{"compound": "a-InGaZnO₄ cooled at a rate of 3 × 10¹² K/s", "system": "O atom (bonded to 2 In and 1 Ga; 2.75 Å from the defect) at an O vacancy holding one H (charge -1; as H on metal; the missing O was bonded to 2 Ga and 1 Zn; nearest metals Ga at 1.6 Å, Zn at 1.7 Å, Ga at 2.1 Å, Ga at 3.1 Å and Zn at 3.5 Å)", "method": "LAK on r2SCAN geometries", "remark": "such values missed their lab check; a learned potential made the glass; it may ionize in a larger cell; metals trap two of the electrons, and in HSE06 such forms are almost never as stable as charge +1", "NQCC C_Q for ¹⁷O [MHz]": 5.36}